MS0 gives UFe₄Si₄ (space group I4/m) (+1.2% biaxial strain in the (001) plane) (remark: not the ground state) a DOS within ~0.2 eV of EF of 0.810 states/eV per atom, a degree of spin polarisation around EF of 53.62 % and a maximum site-projected spin moment of 2.022 μ_B.
MACE-MPA-0+D3(BJ) (machine-learned potential) gives KLaZrSnO₆ (space group P4̄2₁m) a volume per atom of 13.7 Å^3/atom.